DFT results

InSe3 (space group P1) by HSE → formation energy -0.36 eV atom⁻¹
rhombohedral Ra3Sc4O9 (radium scandium oxide) (space group R-3m) by r²SCAN → formation energy -3.44 eV atom⁻¹
tetragonal Ba3Ti2O7 (barium titanium oxide) (space group I4/mmm) by r²SCAN → formation energy -3.33 eV atom⁻¹
tetragonal ordered Ge0.75Si0.25 (space group P-4m2) by r2SCANh → formation energy 0.01 eV atom⁻¹
Cd4O3Se (space group I-42m) by r²SCAN → formation energy -1.02 eV atom⁻¹
BrF3 (space group Cmc21) by HSE06+D3 → formation energy -0.86 eV atom⁻¹
tetragonal CaGeTe2 (space group P4/mmm) by r2SCAN+rVV10 → formation energy -0.92 eV atom⁻¹
monoclinic Sb2AsS2 (space group C2/m) by r2SCAN+D4 → formation energy -0.22 eV atom⁻¹